Li4AlNbO6 (C2); r²SCAN; total magnetic moment per atom 0.00 μB/atom
ThCoIrSi2 (P4/nmm), no spin; r²SCAN; B_0 180 GPa
AlMoO(PO4)2 (P4/ncc); r2SCAN+U; B_0 33 GPa
strontium yttrium niobate (I4mm); r²SCAN; ΔE_f -3.32 eV per atom
Fe2SeS3 (Pc); r²SCAN; average volume per atom 13.9 Å3/atom
Rb2Cr3S4 (Cm), transition: Néel; PBE force theorem, Monte Carlo; T_N (magnetic force theorem) 216 K
iron oxyfluoride (C2); r2SCAN+U; ΔE_f -2.04 eV per atom
K2PtAs2 (Pnma); r²SCAN; total magnetic moment per atom 0.00 μB/atom